First-principles data

| compound | symmetry | functional | remark | result |
|---|---|---|---|---|
| La₂Cu₂Ag | P4/mbm | PBE+D3 | doubtful | density of states within about 0.2 eV of the Fermi level 0.615 states/eV per atom |
| full-Heusler Co₂FeAl | - | LAK | doubtful | density of states within about 0.2 eV of the Fermi level 0.318 states/eV per atom; spin polarisation near the Fermi level 7.97 % |